Computed values

| formula | space group | system | functional | remark | result |
|---|---|---|---|---|---|
| C (carbon) | #227 | Ti interstitial, neutral, defect concentration 1 × 10²⁰ cm⁻³ | PBEsol (partly with r2SCAN force constants) + T-matrix and Boltzmann transport | the same calculation in r2SCAN missed its lab check; from a small supercell, whose images affect the defect strongly | mean phonon-defect scattering rate (4 THz) 1.3 ns⁻¹; mean phonon-defect scattering rate (6 THz) 9.5 ns⁻¹; mean phonon-defect scattering rate (8 THz) 72 ns⁻¹; mean phonon-defect scattering rate (12 THz) 200 ns⁻¹; mean phonon-defect scattering rate (16 THz) 220 ns⁻¹; mean phonon-defect scattering rate (24 THz) 230 ns⁻¹ |
| diamond-cubic Ge | Fd-3m | O on Ge's site, charge -2, O relaxed off the site, like an interstitial beside a vacancy, no free-carrier scattering, 1e20 defects/cm³ | PBEsol (partly with r2SCAN force constants) + T-matrix and Boltzmann transport | the same calculation in r2SCAN missed its lab check on dopants that give free carriers; rough, as its electronic state depends on the k-points; the host's gap nearly or wholly closes in this functional; rough, as it relaxed to another structure than r2SCAN's; that move may be an artifact of one k-point; rough, as its distortion may be an artifact of one k-point | mean phonon-defect scattering rate (0.5 THz) 0.76 ns⁻¹; mean phonon-defect scattering rate (1 THz) 100 ns⁻¹; mean phonon-defect scattering rate (1.5 THz) 67 ns⁻¹; mean phonon-defect scattering rate (2 THz) 110 ns⁻¹; mean phonon-defect scattering rate (3 THz) 91 ns⁻¹; mean phonon-defect scattering rate (4 THz) 52 ns⁻¹ |
| zinc-blende GeSi | F-43m | Mg on Si's site, ordered model, charge -2, no free-carrier scattering, 1e20 defects/cm³ | r2SCAN + T-matrix and Boltzmann transport | this method missed its lab check on dopants that give free carriers; the change in the bonds probably reaches beyond the atoms calculated; the real, disordered material conducts heat much less well | mean phonon-defect scattering rate (0.5 THz) 0.027 ns⁻¹; mean phonon-defect scattering rate (1 THz) 0.49 ns⁻¹; mean phonon-defect scattering rate (1.5 THz) 3.4 ns⁻¹; mean phonon-defect scattering rate (2 THz) 27 ns⁻¹; mean phonon-defect scattering rate (3 THz) 130 ns⁻¹; mean phonon-defect scattering rate (4 THz) 71 ns⁻¹ |
| beta-gallium(III) oxide | - | P incorporated on the O sublattice, threefold-coordinated O site with two tetrahedral Ga neighbors, +1 charge state, P displaced off-site, free-carrier scattering neglected, defect concentration 1×10²⁰ cm⁻³ | PBEsol (partly with r2SCAN force constants) + T-matrix and Boltzmann transport | the same calculation in r2SCAN missed its lab check on dopants that give free carriers; the defect's scattering is probably a little low | mean phonon-defect scattering rate (1.5 THz) 2.9 ns⁻¹; mean phonon-defect scattering rate (2 THz) 20 ns⁻¹; mean phonon-defect scattering rate (3 THz) 110 ns⁻¹; mean phonon-defect scattering rate (4 THz) 110 ns⁻¹; mean phonon-defect scattering rate (6 THz) 110 ns⁻¹ |
| zincite (zinc(II) oxide) | - | oxygen vacancies, neutral, defect concentration 1 × 10²⁰ cm⁻³ | PBEsol (partly with r2SCAN force constants) + T-matrix and Boltzmann transport | the same calculation in r2SCAN missed its lab check; a lower structure may have been missed; this charge state may not be the stable one | mean phonon-defect scattering rate (1.5 THz) 1.7 ns⁻¹; mean phonon-defect scattering rate (2 THz) 9.4 ns⁻¹; mean phonon-defect scattering rate (3 THz) 48 ns⁻¹; mean phonon-defect scattering rate (4 THz) 50 ns⁻¹ |
| 3C-gallium(III) phosphide | - | Zr incorporated on the Ga sublattice, defects of charge +1 at 1 × 10²⁰ cm⁻³, no scattering by free electrons or holes | r2SCAN + T-matrix and Boltzmann transport | this method missed its lab check on dopants that give free carriers; the defect's scattering is probably a little low | mean phonon-defect scattering rate (0.5 THz) 0.035 ns⁻¹; mean phonon-defect scattering rate (1 THz) 0.66 ns⁻¹; mean phonon-defect scattering rate (1.5 THz) 4.7 ns⁻¹; mean phonon-defect scattering rate (2 THz) 33 ns⁻¹; mean phonon-defect scattering rate (3 THz) 82 ns⁻¹ |
| 4H-silicon carbide | - | Ca incorporated on the Si sublattice, 4H structure, k site of the Si sublattice, defect charge +1, 3 unpaired spins, 1E20 defects/cm3, scattering by free electrons and holes omitted | PBEsol (partly with r2SCAN force constants) + T-matrix and Boltzmann transport | the same calculation in r2SCAN missed its lab check on dopants that give free carriers; the defect's scattering is probably a little low; leaves out scattering by the defect's spin or reorientation; from a small supercell, whose images affect the defect strongly | mean phonon-defect scattering rate (2 THz) 1.8 ns⁻¹; mean phonon-defect scattering rate (3 THz) 22 ns⁻¹; mean phonon-defect scattering rate (4 THz) 480 ns⁻¹; mean phonon-defect scattering rate (6 THz) 74 ns⁻¹; mean phonon-defect scattering rate (8 THz) 110 ns⁻¹; mean phonon-defect scattering rate (12 THz) 110 ns⁻¹ |
| cubic BAs | F-43m | interstitial Zn, charge +2, no free-carrier scattering, 1e20 defects/cm³ | PBEsol (partly with r2SCAN force constants) + T-matrix and Boltzmann transport | the same calculation in r2SCAN missed its lab check on dopants that give free carriers | mean phonon-defect scattering rate (1.5 THz) 0.41 ns⁻¹; mean phonon-defect scattering rate (2 THz) 1.8 ns⁻¹; mean phonon-defect scattering rate (3 THz) 33 ns⁻¹; mean phonon-defect scattering rate (4 THz) 110 ns⁻¹; mean phonon-defect scattering rate (6 THz) 91 ns⁻¹; mean phonon-defect scattering rate (8 THz) 54 ns⁻¹ |
| zinc-blende GaAs | F-43m | interstitial Al, charge +1, no free-carrier scattering, 1e20 defects/cm³ | HSE06 (partly with r2SCAN force constants) + T-matrix and Boltzmann transport | the same calculation in r2SCAN missed its lab check on dopants that give free carriers; the defect's scattering is probably a little low | mean phonon-defect scattering rate (0.5 THz) 0.036 ns⁻¹; mean phonon-defect scattering rate (1 THz) 0.84 ns⁻¹; mean phonon-defect scattering rate (1.5 THz) 17 ns⁻¹; mean phonon-defect scattering rate (2 THz) 88 ns⁻¹; mean phonon-defect scattering rate (3 THz) 67 ns⁻¹; mean phonon-defect scattering rate (4 THz) 100 ns⁻¹ |
| AlSb (aluminum antimonide) | #216 | antimony vacancies, defects of charge +3 at 1 × 10²⁰ cm⁻³, no scattering by free electrons or holes | r2SCAN + T-matrix and Boltzmann transport | this method missed its lab check on dopants that give free carriers; the defect's scattering is probably a little low; a lower structure may have been missed; this charge state may not be the stable one | mean phonon-defect scattering rate (0.5 THz) 0.70 ns⁻¹; mean phonon-defect scattering rate (1 THz) 14 ns⁻¹; mean phonon-defect scattering rate (1.5 THz) 140 ns⁻¹; mean phonon-defect scattering rate (2 THz) 130 ns⁻¹; mean phonon-defect scattering rate (3 THz) 110 ns⁻¹ |
| rutile SnO2 | P42/mnm | Si on Sn's site, neutral, 1e20 defects/cm³ | r2SCAN + T-matrix and Boltzmann transport | this method missed its lab check | mean phonon-defect scattering rate (1.5 THz) 0.91 ns⁻¹; mean phonon-defect scattering rate (2 THz) 2.8 ns⁻¹; mean phonon-defect scattering rate (3 THz) 16 ns⁻¹; mean phonon-defect scattering rate (4 THz) 44 ns⁻¹; mean phonon-defect scattering rate (6 THz) 92 ns⁻¹; mean phonon-defect scattering rate (8 THz) 110 ns⁻¹ |
| ZB indium(III) phosphide | - | Al interstitial, defects of charge +3 at 1 × 10²⁰ cm⁻³, no scattering by free electrons or holes | HSE06 (partly with r2SCAN force constants) + T-matrix and Boltzmann transport | the same calculation in r2SCAN missed its lab check on dopants that give free carriers; the defect's scattering is probably a little low | mean phonon-defect scattering rate (0.5 THz) 0.015 ns⁻¹; mean phonon-defect scattering rate (1 THz) 0.80 ns⁻¹; mean phonon-defect scattering rate (1.5 THz) 25 ns⁻¹; mean phonon-defect scattering rate (2 THz) 91 ns⁻¹; mean phonon-defect scattering rate (3 THz) 65 ns⁻¹ |
| β-Si3N4 | P63/m | Sn on Si's site, charge -2, Sn relaxed off the site, like an interstitial beside a vacancy, no free-carrier scattering, 1e20 defects/cm³ | HSE06 (partly with r2SCAN force constants) + T-matrix and Boltzmann transport | the same calculation in r2SCAN missed its lab check on dopants that give free carriers; the defect's scattering is probably a little low; this method makes the pure crystal's conductivity far too high | mean phonon-defect scattering rate (2 THz) 4.0 ns⁻¹; mean phonon-defect scattering rate (3 THz) 230 ns⁻¹; mean phonon-defect scattering rate (4 THz) 81 ns⁻¹; mean phonon-defect scattering rate (6 THz) 140 ns⁻¹; mean phonon-defect scattering rate (8 THz) 200 ns⁻¹; mean phonon-defect scattering rate (12 THz) 160 ns⁻¹ |
| c-boron nitride | - | Si incorporated on the B sublattice, defects of charge +1 at 1 × 10²⁰ cm⁻³, no scattering by free electrons or holes | HSE06 (partly with r2SCAN force constants) + T-matrix and Boltzmann transport | the same calculation in r2SCAN missed its lab check on dopants that give free carriers; the defect's scattering is probably a little low | mean phonon-defect scattering rate (3 THz) 0.060 ns⁻¹; mean phonon-defect scattering rate (4 THz) 0.20 ns⁻¹; mean phonon-defect scattering rate (6 THz) 1.3 ns⁻¹; mean phonon-defect scattering rate (8 THz) 6.4 ns⁻¹; mean phonon-defect scattering rate (12 THz) 140 ns⁻¹; mean phonon-defect scattering rate (16 THz) 96 ns⁻¹ |
| MgO (magnesia) | #225 | Cu interstitial, defects of charge +1 at 1 × 10²⁰ cm⁻³, no scattering by free electrons or holes | HSE06 (partly with r2SCAN force constants) + T-matrix and Boltzmann transport | the same calculation in r2SCAN missed its lab check on dopants that give free carriers; the defect's scattering is probably a little low; rough, as an atom is too loosely held to be harmonic | mean phonon-defect scattering rate (2 THz) 910 ns⁻¹; mean phonon-defect scattering rate (3 THz) 570 ns⁻¹; mean phonon-defect scattering rate (4 THz) 310 ns⁻¹; mean phonon-defect scattering rate (6 THz) 320 ns⁻¹; mean phonon-defect scattering rate (8 THz) 190 ns⁻¹; mean phonon-defect scattering rate (12 THz) 290 ns⁻¹ |
| wurtzite aluminum nitride | - | B interstitial, defects of charge +1 at 1 × 10²⁰ cm⁻³, no scattering by free electrons or holes | HSE06 (partly with r2SCAN force constants) + T-matrix and Boltzmann transport | the same calculation in r2SCAN missed its lab check on dopants that give free carriers; the defect's scattering is probably a little low | mean phonon-defect scattering rate (2 THz) 0.60 ns⁻¹; mean phonon-defect scattering rate (3 THz) 4.1 ns⁻¹; mean phonon-defect scattering rate (4 THz) 23 ns⁻¹; mean phonon-defect scattering rate (6 THz) 240 ns⁻¹; mean phonon-defect scattering rate (8 THz) 130 ns⁻¹; mean phonon-defect scattering rate (12 THz) 130 ns⁻¹ |
| wurtzite gallium(III) nitride | #186 | Ti incorporated on the Ga sublattice, defects of charge +1 at 1 × 10²⁰ cm⁻³, no scattering by free electrons or holes | PBEsol (partly with r2SCAN force constants) + T-matrix and Boltzmann transport | the same calculation in r2SCAN missed its lab check on dopants that give free carriers; the defect's scattering is probably a little low; from a small supercell, whose images affect the defect strongly | mean phonon-defect scattering rate (1 THz) 0.034 ns⁻¹; mean phonon-defect scattering rate (1.5 THz) 0.17 ns⁻¹; mean phonon-defect scattering rate (2 THz) 0.53 ns⁻¹; mean phonon-defect scattering rate (3 THz) 2.4 ns⁻¹; mean phonon-defect scattering rate (4 THz) 6.7 ns⁻¹; mean phonon-defect scattering rate (6 THz) 28 ns⁻¹ |
| cubic indium(III) oxide | - | B interstitial, defects of charge +3 at 1 × 10²⁰ cm⁻³, no scattering by free electrons or holes | PBEsol (partly with r2SCAN force constants) + T-matrix and Boltzmann transport | the same calculation in r2SCAN missed its lab check on dopants that give free carriers; the defect's scattering is probably a little low | mean phonon-defect scattering rate (0.5 THz) 0.23 ns⁻¹; mean phonon-defect scattering rate (1 THz) 4.0 ns⁻¹; mean phonon-defect scattering rate (1.5 THz) 24 ns⁻¹; mean phonon-defect scattering rate (2 THz) 82 ns⁻¹; mean phonon-defect scattering rate (3 THz) 140 ns⁻¹; mean phonon-defect scattering rate (4 THz) 130 ns⁻¹ |
| zinc-blende indium(III) arsenide | #216 | Si interstitial, defects of charge +2 at 1 × 10²⁰ cm⁻³, no scattering by free electrons or holes | r2SCAN + T-matrix and Boltzmann transport | this method missed its lab check on dopants that give free carriers; the defect's scattering is probably a little low; the host's gap nearly or wholly closes in this functional | mean phonon-defect scattering rate (0.5 THz) 0.027 ns⁻¹; mean phonon-defect scattering rate (1 THz) 2.0 ns⁻¹; mean phonon-defect scattering rate (1.5 THz) 51 ns⁻¹; mean phonon-defect scattering rate (2 THz) 86 ns⁻¹ |
| zinc-blende aluminium phosphide | - | B incorporated on the P sublattice, defects of charge -2 at 1 × 10²⁰ cm⁻³, no scattering by free electrons or holes | PBEsol (partly with r2SCAN force constants) + T-matrix and Boltzmann transport | the same calculation in r2SCAN missed its lab check on dopants that give free carriers; the defect's scattering is probably a little low | mean phonon-defect scattering rate (1 THz) 0.040 ns⁻¹; mean phonon-defect scattering rate (1.5 THz) 0.23 ns⁻¹; mean phonon-defect scattering rate (2 THz) 0.71 ns⁻¹; mean phonon-defect scattering rate (3 THz) 4.9 ns⁻¹; mean phonon-defect scattering rate (4 THz) 32 ns⁻¹; mean phonon-defect scattering rate (6 THz) 72 ns⁻¹ |
| diamond cubic Si | Fd-3m | S on Si's site, charge +1, 1 unpaired electron, no free-carrier scattering, 1e20 defects/cm³ | PBEsol (partly with r2SCAN force constants) + T-matrix and Boltzmann transport | the same calculation in r2SCAN missed its lab check on dopants that give free carriers; leaves out scattering by the defect's spin or reorientation; from a small supercell, whose images affect the defect strongly | mean phonon-defect scattering rate (1 THz) 0.37 ns⁻¹; mean phonon-defect scattering rate (1.5 THz) 2.2 ns⁻¹; mean phonon-defect scattering rate (2 THz) 9.8 ns⁻¹; mean phonon-defect scattering rate (3 THz) 130 ns⁻¹; mean phonon-defect scattering rate (4 THz) 79 ns⁻¹; mean phonon-defect scattering rate (6 THz) 77 ns⁻¹ |
| monoclinic hafnia | - | hafnium vacancies, defects of charge -4 at 1 × 10²⁰ cm⁻³, no scattering by free electrons or holes | HSE06 (partly with r2SCAN force constants) + T-matrix and Boltzmann transport | the same calculation in r2SCAN missed its lab check on dopants that give free carriers; the defect's scattering is probably a little low; the change in the bonds probably reaches beyond the atoms calculated; the host's anharmonic force constants fit less well than usual; a lower structure may have been missed; this charge state may not be the stable one | mean phonon-defect scattering rate (1.5 THz) 24 ns⁻¹; mean phonon-defect scattering rate (2 THz) 91 ns⁻¹; mean phonon-defect scattering rate (3 THz) 140 ns⁻¹; mean phonon-defect scattering rate (4 THz) 120 ns⁻¹; mean phonon-defect scattering rate (6 THz) 150 ns⁻¹; mean phonon-defect scattering rate (8 THz) 160 ns⁻¹ |